Computed values

Si-Ge bond breaking by NH2O⁻(aq) in SiGe modeled as a Si(GeH3)3-GeH3 cluster, 3 further explicit waters, etchant at 1 mol/L, associative path by LC-ωPBE-D3(BJ)/SMD//B3LYP-D4 (remark: this method missed its lab check; ωB97M-V's barriers for Ge and SiGe are far above those from measured etch rates) → Gibbs free energy barrier at 25 °C (largest rise from the reactants or any preceding minimum) 88.1 kJ mol⁻¹, log10 of the reaction rate per bond in 1/s from the Eyring equation at 25 °C with 1 M etchant -2.6
clean AlN(10-10), ordered monolayer of the amine C8H19N (R-NH2 → RNH2*, R = octyl) by optB88-vdW on rev-vdW-DF2 geometries (remark: not checked against measurements; a small difference, which magnifies errors; at one density or more, protons moved, so the layer isn't quite the equation's product) → reaction energy per additional molecule as coverage goes from 2.59 to 3.24 nm⁻² (negative if favourable) -3.5 eV, reaction energy per additional molecule as coverage goes from 3.24 to 4.32 nm⁻² (negative if favourable) -3.1 eV
Ga-N bond breaking by HF(aq) plus H3O⁺(aq) in GaN modeled as a GaF2(H2O)-NHGa(OH)2(H2O) cluster, 3 further explicit waters, etchant at 1 mol/L, its parts already together, a path on which the metal first binds the new group by r2SCAN-D4/SMD//B3LYP-D4 (remark: this method missed its lab check; includes the metal's uptake of water; the metal may hold too few waters; forms with a further bridge, which can be much lower, were left out) → reactant-complex free energy at 25 °C, referenced to the free reactants -45.9 kJ mol⁻¹, relative Gibbs energy of TS1 (Ga-F bond forming and H transfer, 25 °C, separated reactants taken as zero) -41.8 kJ mol⁻¹, relative Gibbs energy ΔG of the intermediate (bond uncleaved, incoming non-water group bound to the metal, 25 °C, separated reactants as zero) -57.6 kJ mol⁻¹, ΔG(TS2, Ga–N cleavage + H transfer) vs. separated reactants at 25 °C 3.4 kJ mol⁻¹, free energy of the product complex with respect to the isolated reactants at 25 °C -93.4 kJ mol⁻¹
bare hexagonal La2O3(0001), surface O atom (bonded to 3 La, and to Ru of the adsorbate; 0.1 Å above the adsorbate-free surface's top heavy atom) beside intact adsorbed RuO4, coverage 0.83 per nm² by HSE06 ΔSCF on r2SCAN+rVV10 geometries (remark: its lab check passed, but had no case like this; a little less sure, as it converged slowly) → EB(O 1s) (adsorbate-free surface E_vac = 0, calibrated to one experimental line) 533.57 eV
low-density a-InGaZnO4 (ρ = 4.75 g/cm³), In atom (bonded to 5 O; 3.70 Å from the defect) at an O vacancy holding one H (charge -1; as H on metal; the missing O was bonded to 3 In; nearest metals In at 1.7 Å, In at 1.7 Å, In at 2.2 Å, Zn at 3.1 Å and Zn at 3.3 Å) by LAK on r2SCAN geometries (remark: such values missed their lab check, which had only other elements; a learned potential made the glass; it may ionize in a larger cell; metals trap two of the electrons, and in HSE06 such forms are almost never as stable as charge +1) → ¹¹⁵In nuclear quadrupole coupling constant (C_Q) 403 MHz
perovskite-type BaTiO3 with 1 W on the Ti sublattice and 1 vacancy on the Ba sublattice per 8 formula units, lowest arrangement found, stress-free, space group R3m by r2SCAN+rVV10 (remark: not checked against measurements) → effective co-ordination number of titanium 5, largest deviation of Ti from its ideal lattice site 0.24 Å, average W bond length 1.927 Å, min. W bond length 1.920 Å, effective co-ordination number of tungsten 6, largest deviation of W from its ideal lattice site 0.01 Å
missing O atom with Se added, near the boundary of amorphous SiO2 on amorphous InGaZnO4, 0.8 Å into the amorphous InGaZnO4 from interface 1 by DFT-HSE06 (remark: one site in one model; this method missed its lab check) → isotropic 77Se hyperfine parameter at the most spin-polarized atom in charge state +3 -45.3 MHz
reaction Ru(C2H5)Cp(CO)2* → Ru(cyclo[CCHCHCHCH])(C2H5)(CO)2* + H* on Ru(10-15) precovered with 8.9 CO per nm², 1.69 nm² cell by rev-vdW-DF2 (remark: this method missed its lab check on clean surfaces' barriers; the barrier may be far too high, as the path may not begin at the reactant's lowest pose; it binds differently on the clean surface) → difference in gas-referenced transition-state energy between the covered and clean surfaces (covered − clean) 1.92 eV